First-principles data

Within TASK on r²SCAN geometries, heavily cerium-doped β-Ga2O3 (C2/m) with dopants occupying 4.17% of the gallium sites (1.6×10²¹ atoms/cm³) (periodic array of neutral dopants, site beside 6 O, at the undoped r2SCAN lattice, site symmetry m, no spin-orbit coupling) (remark: not checked against measurements; dopant states pin the Fermi level, so the carrier count is an estimate) is found to have an rms electron–impurity matrix element times supercell volume at momentum transfer 0.67 Å⁻¹, 1.21 eV from the band edge of 41 eV Å³.